formula & symmetry & method & calculated E$_{gap}$ [eV] \\
\hline
BaZr$_2$CoNiBiSb$_2$ & #156 & DFT-r2SCAN & 0.10 \\